Computed values

C$_{6}$H$_{4}$N$_{2}$Se (P2$_{1}$/c) was studied in r2SCAN+rVV10, where its energy above hull equals 346 meV/atom, its cohesive energy equals 5.04 eV/atom and its density equals 2.00 g/cm³.